First-principles data

[DFT-PBEsol] FeCo₂Ni (I4̄m2): uniaxial magnetocrystalline anisotropy constant K_u (positive for easy axis) = 0.532 MJ/m³, orbital magnetic moment of the most magnetic element = 0.049 Bohr magnetons, Voigt-Reuss-Hill Poisson ratio ν_VRH = 0.297, polycrystalline longitudinal elastic wave velocity v_l = 6.403 km s⁻¹, transverse acoustic velocity v_T in polycrystalline form = 3.439 km s⁻¹, Debye temperature Θ_D from the average sound velocity = 521.0 K
[rVV10] TiFe2Ga (P4/mmm): uniaxial magnetocrystalline anisotropy constant K_u (positive for easy axis) = -0.034 MJ/m³, orbital magnetic moment of the most magnetic element = 0.025 Bohr magnetons, Voigt-Reuss-Hill Poisson ratio ν_VRH = 0.289, polycrystalline longitudinal elastic wave velocity v_l = 6.282 km s⁻¹, transverse acoustic velocity v_T in polycrystalline form = 3.419 km s⁻¹, Debye temperature Θ_D from the average sound velocity = 488.4 K
[DFT-PBEsol] Cr₂FeGaN (P4/mmm) (remark: doubtful): uniaxial magnetocrystalline anisotropy constant K_u (positive for easy axis) = 0.136 MJ/m³
[DFT-PBEsol] FrMnSb (P4/nmm): uniaxial magnetocrystalline anisotropy constant K_u (positive for easy axis) = 1.046 MJ/m³, orbital magnetic moment of the most magnetic element = 0.046 Bohr magnetons, Voigt-Reuss-Hill Poisson ratio ν_VRH = 0.186, polycrystalline longitudinal elastic wave velocity v_l = 2.120 km s⁻¹, transverse acoustic velocity v_T in polycrystalline form = 1.317 km s⁻¹, Debye temperature Θ_D from the average sound velocity = 134.7 K